DFT results

[LDA] PuSi in Fm-3m (remark: not the ground state): E_f = 0.01 eV atom⁻¹
[GGA-PBEsol] Co1 Ru4 Zr5 in #123: E_f = -0.57 eV atom⁻¹
[GGA-PBEsol] Li2 O1 in #62: E_f = -1.81 eV atom⁻¹ [observed: Li2 O1 (Fm-3m): formation enthalpy -143.1 kcal/mol, or -2.068 eV/atom (298.15 K)]
[r2SCAN+rVV10] Cu2 Se2 Te1 Zr1 in #44: E_f = -0.58 eV atom⁻¹
[MS2] Al1 Ga1 Mg1 Se3 Te1 in #1 (remark: doubtful: it includes the strain energy of another functional's geometry): E_f = -0.85 eV atom⁻¹
[r2SCAN+rVV10] HfWS2Te2 in P3m1: E_f = -0.77 eV atom⁻¹
[optPBE-vdW] Bi2 Mn1 O8 Pt1 in #65 (remark: doubtful: it includes the strain energy of another functional's geometry): E_f = -1.13 eV atom⁻¹
[AM05] Au1 Cd2 La1 Te4 in #10 (remark: doubtful: it includes the strain energy of another functional's geometry): E_f = -0.43 eV atom⁻¹
[r²SCAN] As1 La1 Pd2 Sb1 in #129: E_f = -1.02 eV atom⁻¹
[optB86b-vdW] Ca3 Nb2 O9 Ti1 in #164 (remark: doubtful: it includes the strain energy of another functional's geometry): E_f = -3.14 eV atom⁻¹
[GGA-PBEsol] Nb2 O6 W1 in #21: E_f = -1.95 eV atom⁻¹
[HSE] Ag1 Bi2 Cu1 O2 Se2 in #115: E_f = -0.67 eV atom⁻¹
[GGA-PBEsol] Sc4FeIr in P4/mmm: E_f = -0.40 eV atom⁻¹
[HSE] Cs1 S3 Si1 in #2 (remark: doubtful: it includes the strain energy of another functional's geometry): E_f = -0.93 eV atom⁻¹
[RPA@r2SCAN] CO2 in P42/mnm: E_f = -1.38 eV atom⁻¹
[LDA] Cr1 Na1 Te2 in #164: E_f = -0.45 eV atom⁻¹
[optB86b-vdW] C4 Co1 Li3 in #71 (remark: doubtful: it includes the strain energy of another functional's geometry): E_f = 0.13 eV atom⁻¹
[MACE-MPA-0 (machine-learned potential)] S1 Sb1 U1 in #129: E_f = -0.89 eV atom⁻¹
[MACE-MPA-0+D3(BJ) (machine-learned potential)] Sr4Te3 in R-3m: E_f = -1.45 eV atom⁻¹
[r²SCAN] Ac1 Cl4 K1 in #227: E_f = -2.61 eV atom⁻¹
[r²SCAN] Co1 Mn3 W2 in #166 (remark: doubtful: a missing or small moment may come from starting with too little spin, or none): E_f = 0.21 eV atom⁻¹
[GGA-PBEsol] IrCu3Al4 in P4/mmm: E_f = -0.37 eV atom⁻¹
[PET-OMAD-S (machine-learned potential)] In3Al2As2Sb3 in R3m: E_f = -0.11 eV atom⁻¹
[mBEEF] In8P2As4BiSb in I-42m (remark: doubtful: it includes the strain energy of another functional's geometry): E_f = -0.25 eV atom⁻¹